crystal, theory, remark, result, lab value
cubic HfO2(110)/orthorhombic ScAlN2(110) [wurtzite (10-10)] heterojunction, r²SCAN+rVV10 with HSE06 band edges, -, valence band offset ΔEv (positive if lower in ScAlN2) -0.942 eV; conduction band offset ΔEc (positive if lower in ScAlN2) 0.280 eV, -
cubic GaP(110)/rhombohedral BiFeO3(11-20) heterojunction, r²SCAN+rVV10 with HSE06 band edges, -, valence band offset ΔEv (positive if lower in BiFeO3) 1.74 eV; conduction band offset ΔEc (positive if lower in BiFeO3) 0.572 eV, -
rhombohedral RbDyO2(10-14)/anosovite-type Ta3N5(001) heterojunction, r²SCAN+rVV10 with HSE06 band edges, 4f levels left out, valence band offset ΔEv (positive if lower in Ta3N5) -1.96 eV; conduction band offset ΔEc (positive if lower in Ta3N5) 0.844 eV, -
"Pm-3m KMgF3(110) on I-42d CuGaSe2(101), fit 2", r²SCAN+rVV10 with HSE06 band edges, -, valence band offset ΔEv (positive if lower in CuGaSe2) -5.56 eV; conduction band offset ΔEc (positive if lower in CuGaSe2) 2.88 eV, -
eulytine-type Bi4Ge3O12(100)/cubic CaTe(100) heterojunction, r²SCAN+rVV10 with HSE06 band edges, -, valence band offset ΔEv (positive if lower in CaTe) -2.56 eV; conduction band offset ΔEc (positive if lower in CaTe) -0.000975 eV, -
ferroelectric orthorhombic HfO2(100)/cubic ScN(100) heterojunction, r²SCAN+rVV10 with HSE06 band edges, -, valence band offset ΔEv (positive if lower in ScN) -2.68 eV; conduction band offset ΔEc (positive if lower in ScN) 2.44 eV, -
"NaCl-type LiI(110)/cubic ZnTe(110) heterojunction, fit 2", r²SCAN+rVV10 with HSE06 band edges, -, valence band offset ΔEv (positive if lower in ZnTe) -1.40 eV; conduction band offset ΔEc (positive if lower in ZnTe) 1.53 eV, -
cubic GaSb(100)/monoclinic Ga2O3(100) heterojunction, r²SCAN+rVV10 with HSE06 band edges, -, valence band offset ΔEv (positive if lower in Ga2O3) 4.11 eV; conduction band offset ΔEc (positive if lower in Ga2O3) 0.552 eV, -
tetragonal AlGaAs2(100) [zincblende (110)]/tetragonal SnO(001) heterojunction, r²SCAN+rVV10 with HSE06 band edges, -, valence band offset ΔEv (positive if lower in SnO) -0.130 eV; conduction band offset ΔEc (positive if lower in SnO) 1.38 eV, -
cubic CaO(100)/orthorhombic Ag2O3(010) heterojunction, r²SCAN+rVV10 with HSE06 band edges, -, valence band offset ΔEv (positive if lower in Ag2O3) 0.191 eV; conduction band offset ΔEc (positive if lower in Ag2O3) 3.80 eV, -
tetragonal AlInAs2(100) [zincblende (110)]/half-Heusler NbFeSb(110) heterojunction, r²SCAN+rVV10 with HSE06 band edges, -, valence band offset ΔEv (positive if lower in NbFeSb) -0.645 eV; conduction band offset ΔEc (positive if lower in NbFeSb) -0.502 eV, -
"trigonal Mg3Sb2(01-11)/tetragonal SnO2(101) heterojunction, fit 4", r²SCAN+rVV10 with HSE06 band edges, -, valence band offset ΔEv (positive if lower in SnO2) 3.70 eV; conduction band offset ΔEc (positive if lower in SnO2) 1.36 eV, -
"orthorhombic SrSnO3(101)/cubic SrTiO3(100) heterojunction, fit 3", r²SCAN+rVV10 with HSE06 band edges, -, valence band offset ΔEv (positive if lower in SrTiO3) -0.513 eV; conduction band offset ΔEc (positive if lower in SrTiO3) -0.275 eV, -
Fm-3m Mg2Si(111) on R3m BaTiO3(11-20), r²SCAN+rVV10 with HSE06 band edges, -, valence band offset ΔEv (positive if lower in BaTiO3) 3.33 eV; conduction band offset ΔEc (positive if lower in BaTiO3) 0.199 eV, -
cubic RbI(110)/orthorhombic YAlO3(100) heterojunction, r²SCAN+rVV10 with HSE06 band edges, -, valence band offset ΔEv (positive if lower in YAlO3) 1.33 eV; conduction band offset ΔEc (positive if lower in YAlO3) -1.42 eV, -
"monoclinic As2Se3(010)/hexagonal MoSe2(0001) heterojunction, fit 2", r²SCAN+rVV10 with HSE06 band edges, -, valence band offset ΔEv (positive if lower in MoSe2) -0.267 eV; conduction band offset ΔEc (positive if lower in MoSe2) 0.296 eV, -
cubic CdF2(111)/cubic Si(111) heterojunction, r²SCAN+rVV10 with HSE06 band edges, -, valence band offset ΔEv (positive if lower in Si) -4.56 eV; conduction band offset ΔEc (positive if lower in Si) -0.450 eV, "the interface of Si with CdF2: conduction band offset 0.6 eV (Si's edge is the higher, film, across a thin CaF2 layer on Si(111), XPS)"
P6/mmm Li3N(11-20) on Pnnm RuSb2(010), r²SCAN+rVV10 with HSE06 band edges, -, valence band offset ΔEv (positive if lower in RuSb2) -0.459 eV; conduction band offset ΔEc (positive if lower in RuSb2) 1.03 eV, -
Cmcm KCuO2(110) on Fd-3m Si(110), r²SCAN+rVV10 with HSE06 band edges, -, valence band offset ΔEv (positive if lower in Si) -1.94 eV; conduction band offset ΔEc (positive if lower in Si) -0.112 eV, -
P212121 BaGeO3(001) on R-3m Sb2Te3(0001), r²SCAN+rVV10 with HSE06 band edges, -, valence band offset ΔEv (positive if lower in Sb2Te3) -2.09 eV; conduction band offset ΔEc (positive if lower in Sb2Te3) 3.21 eV, -
NaCl-type TmN(100)/B3 BeTe(110) heterojunction, r²SCAN+rVV10 with HSE06 band edges, 4f levels left out, valence band offset ΔEv (positive if lower in BeTe) -0.108 eV; conduction band offset ΔEc (positive if lower in BeTe) -1.56 eV, -
"rhombohedral RbIO3(11-20)/SiC(100) [F-43m] heterojunction, fit 2", r²SCAN+rVV10 with HSE06 band edges, -, valence band offset ΔEv (positive if lower in SiC) -1.07 eV; conduction band offset ΔEc (positive if lower in SiC) 0.296 eV, -
cubic MgRh2O4(110)/cubic InP(110) heterojunction, r²SCAN+rVV10 with HSE06 band edges, -, valence band offset ΔEv (positive if lower in InP) -0.806 eV; conduction band offset ΔEc (positive if lower in InP) 0.929 eV, -
rhombohedral CuAlO2(01-12)/monoclinic TiS3(001) heterojunction, r²SCAN+rVV10 with HSE06 band edges, -, valence band offset ΔEv (positive if lower in TiS3) -0.0992 eV; conduction band offset ΔEc (positive if lower in TiS3) 2.31 eV, -
cubic CaS(100)/cubic Ba2MgWO6(100) heterojunction, r²SCAN+rVV10 with HSE06 band edges, -, valence band offset ΔEv (positive if lower in Ba2MgWO6) 2.02 eV; conduction band offset ΔEc (positive if lower in Ba2MgWO6) 1.13 eV, -
tetragonal Cu2HgGeS4(110)/cubic CdTe(110) heterojunction, r²SCAN+rVV10 with HSE06 band edges, -, valence band offset ΔEv (positive if lower in CdTe) 0.0261 eV; conduction band offset ΔEc (positive if lower in CdTe) -0.182 eV, -
cubic GeTe(110)/orthorhombic Ca2SnO4(010) heterojunction, r²SCAN+rVV10 with HSE06 band edges, -, valence band offset ΔEv (positive if lower in Ca2SnO4) 4.50 eV; conduction band offset ΔEc (positive if lower in Ca2SnO4) 0.309 eV, -
monoclinic HgCdO2(11-1)/wolframite-type InNbO4(11-1) heterojunction, r²SCAN+rVV10 with HSE06 band edges, -, valence band offset ΔEv (positive if lower in InNbO4) 0.862 eV; conduction band offset ΔEc (positive if lower in InNbO4) -2.16 eV, -
"P-4m2 AlInAs2(100) [zincblende (110)] on F-43m ZnTe(100), fit 2", r²SCAN+rVV10 with HSE06 band edges, -, valence band offset ΔEv (positive if lower in ZnTe) -0.167 eV; conduction band offset ΔEc (positive if lower in ZnTe) -0.803 eV, -
trigonal Ag2BaS2(0001)/rhombohedral Sb2Te3(0001) heterojunction, r²SCAN+rVV10 with HSE06 band edges, -, valence band offset ΔEv (positive if lower in Sb2Te3) -0.324 eV; conduction band offset ΔEc (positive if lower in Sb2Te3) 1.45 eV, -
"P-3m1 Nd2O2S(01-11) on F-43m ZnSe(110), fit 2", r²SCAN+rVV10 with HSE06 band edges, 4f levels left out, valence band offset ΔEv (positive if lower in ZnSe) -0.844 eV; conduction band offset ΔEc (positive if lower in ZnSe) 0.706 eV, -
Pm-3m Ca3SnO(110) on F-43m ZnTe(110), r²SCAN+rVV10 with HSE06 band edges, -, valence band offset ΔEv (positive if lower in ZnTe) 1.59 eV; conduction band offset ΔEc (positive if lower in ZnTe) -0.208 eV, -